CsRbTiO3 in C2/c by r²SCAN + spin-orbit coupling -> bandgap (r2SCAN, SOC included) 4.21 eV
Tl2InSbCl6 in R3 by r²SCAN + spin-orbit coupling -> bandgap (r2SCAN, SOC included) 2.25 eV
LiSr2AtO6 in C2/m by r²SCAN + spin-orbit coupling -> bandgap (r2SCAN, SOC included) 1.78 eV
GaSbS3 in P21/c by r²SCAN + spin-orbit coupling -> bandgap (r2SCAN, SOC included) 2.15 eV
inverse spinel MgIn2O4 in Imma by r²SCAN + spin-orbit coupling -> bandgap (r2SCAN, SOC included) 2.02 eV
C9H16B9CoP2 in P-1 by r²SCAN + spin-orbit coupling -> bandgap (r2SCAN, SOC included) 1.91 eV
C6H4Br2 in P21/c by r²SCAN + spin-orbit coupling -> bandgap (r2SCAN, SOC included) 3.97 eV
BeH2Br2 in C2/c by r²SCAN + spin-orbit coupling -> bandgap (r2SCAN, SOC included) 4.93 eV
Ba6Te5Se in C2/m by r²SCAN + spin-orbit coupling -> bandgap (r2SCAN, SOC included) 1.74 eV
Fr2AgAlF6 in Fm-3m by r²SCAN + spin-orbit coupling -> bandgap (r2SCAN, SOC included) 3.95 eV
Rb2Zn5P4 in Cmcm by r²SCAN + spin-orbit coupling -> bandgap (r2SCAN, SOC included) 1.02 eV
Sc(NO3)2(OH)·3H2O in P-1 by r²SCAN + spin-orbit coupling -> bandgap (r2SCAN, SOC included) 4.13 eV
RaGa2As2O7 in R32 by r²SCAN + spin-orbit coupling -> bandgap (r2SCAN, SOC included) 4.60 eV
C16H20N2OS in P-1 by r²SCAN + spin-orbit coupling -> bandgap (r2SCAN, SOC included) 3.30 eV
C4H6ClCuN10 in P2/c by r²SCAN + spin-orbit coupling -> bandgap (r2SCAN, SOC included) 0.45 eV
Cs5Br4Cl in Immm by r²SCAN + spin-orbit coupling -> bandgap (r2SCAN, SOC included) 4.89 eV
C13H15NO6 in P-1 by r²SCAN + spin-orbit coupling -> bandgap (r2SCAN, SOC included) 2.89 eV
Ga3HfCl7 in Cm by r²SCAN + spin-orbit coupling -> bandgap (r2SCAN, SOC included) 2.89 eV
RaInIO6 in P312 by r²SCAN + spin-orbit coupling -> bandgap (r2SCAN, SOC included) 2.77 eV
Sr2ScSbO6 in C2/m by r²SCAN + spin-orbit coupling -> bandgap (r2SCAN, SOC included) 4.45 eV
K3Zn2Cl2F5 in I4/mmm by r²SCAN + spin-orbit coupling -> bandgap (r2SCAN, SOC included) 4.80 eV
CH5BN2S in Pnma by r²SCAN + spin-orbit coupling -> bandgap (r2SCAN, SOC included) 4.23 eV
Mg3Al14O24 in Cm by r²SCAN + spin-orbit coupling -> bandgap (r2SCAN, SOC included) 5.41 eV
AgCd2InSe4 in I-42m by r²SCAN + spin-orbit coupling -> bandgap (r2SCAN, SOC included) 0.63 eV